Compound & Symmetry & Theory & Specific heat capacity at constant volume cV (T = 298 K) [J/(g K)] \\
\hline
orthorhombic BaCaTi2O6 & Amm2, no. 38 & r²SCAN & 0.531 \\
BaZnTiSe4 & P4/nbm & r²SCAN+rVV10 & 0.291 \\
tetragonal spinel zinc manganite & - & r²SCAN+U & 0.555 \\
orthorhombic K2TlBr3 & Immm, no. 71 & r²SCAN+rVV10 & 0.282 \\